Simulation summary

[r2SCAN] K3Mg2F7 (space group I4/mmm, No. 139), -3% isotropic strain within the (001) plane: lattice parameter a = 3.841 angstrom, lattice constant c = 21.43 angstrom, mass density = 3.139 g/cm^3, nearest-neighbor distance averaged over all atoms = 2.134 angstrom, distance from potassium to the closest atom in its first coordination shell = 2.651 angstrom, longest K–X distance (X = first-shell neighbor) = 2.789 angstrom
[r2SCAN] SrPd5Ge2 (space group Immm, No. 71), under an applied pressure of 3 GPa: atomic volume = 17.5 Å^3/atom
[r2SCAN+rVV10] IrCuS4 (space group Cmmm, No. 65): average DOS within approximately ±0.2 eV of the Fermi level = 0.869 states/eV per atom
[PBEsol+SOC] CrPd2Ag (space group P4/mmm, No. 123), under an applied pressure of 8 GPa: average DOS within approximately ±0.2 eV of the Fermi level = 0.762 states/eV per atom, highest spin moment of any atom = 3.172 Bohr magnetons, maximum on-site orbital magnetic moment (absolute value) = 0.017 Bohr magnetons
[r2SCAN] LaCuGa3 (space group I4mm), +2% uniaxial strain along [110]: average DOS within approximately ±0.2 eV of the Fermi level = 0.325 states/eV per atom, E_strained − E_unstrained = 2.625 meV/atom, uniaxial stress (+ tensile, − compressive) = 2.229 GPa
[HSE06] caesium lead triiodide (space group Cmcm, No. 63), under biaxial strain of +1.6% in the (001) plane, other dimensions fixed: photon energy at which the absorption coefficient reaches 10 μm⁻¹ = 3.332 eV, optical reflectance for 589 nm light = 15.15 %, real part of the complex refractive index at 589 nm = 2.275, absorption index k at 589 nm = 0.000, real part of the complex refractive index at 193 nm = 1.476, absorption index k at 193 nm = 0.504; vs measured: unstrained CsPbI3 (phase not stated): refractive index 2.46 (at 435 nm)
[HSE06] Fe5Pt4Mn (space group P4/mmm, No. 123): formation energy from the elements = -0.40 eV per atom
[LDA (VWN)] Heusler TiCu2Al, lattice parameters set to TiIr2Al values: average DOS within approximately ±0.2 eV of the Fermi level = 0.457 states/eV per atom, average band velocity magnitude at EF = 4.674 10⁵ m/s
[PET-MAD-S 1.6 (machine-learned potential)] Ba4SSe3 (space group R-3m): formation energy from the elements = -2.43 eV per atom
[HSE06] Ba4Sr3MgGe4 (space group Pm, No. 6), +1.5% isotropic strain within the (001) plane: theoretical minimum direct band gap = 0.555 eV, E_strained − E_unstrained = 2.551 meV/atom, average in-plane stress (σxx + σyy)/2 (tensile > 0) = 0.694 GPa
[HSE06] Na2AgAsS4 (space group I-4, No. 82): theoretical minimum direct band gap = 2.386 eV
[LDA] Ga2Al4P5As (space group Cm, No. 8), +1% isotropic strain within the (001) plane: CBM effective mass = 0.35 mₑ
[MS-PBEl] Zr6C (space group P-31m, No. 162): formation energy from the elements = -0.24 eV per atom
[HSE06] Pt5InGe (space group P4/mmm, No. 123), -1.5% isotropic strain within the (001) plane: average DOS within approximately ±0.2 eV of the Fermi level = 0.296 states/eV per atom, E_strained − E_unstrained = 6.833 meV/atom, average in-plane stress (σxx + σyy)/2 (tensile > 0) = -4.743 GPa
[HISS] C10H10Br4 (space group P2_1/c, No. 14), under an applied pressure of 2 GPa: theoretical minimum direct band gap = 4.172 eV
[r2SCAN] ZrV2Te4 (space group Cm): total magnetic moment per atom = 0.00 Bohr magnetons per atom